Computed values

Formula & Space group & Case & Method & r$_{min}$(Sc–O), charge state q = +1 [Å] & off-center displacement of Sc (charge state +1) [Å] & r$_{min}$(Sc–O), charge state q = -1 [Å] & off-center displacement of Sc (charge state -1) [Å] \\
\hline
rhombohedral BaTiO3 & R3m & Sc on Ti's site & HSE06 & 2.02 & 0.25 & 2.07 & 0.12 \\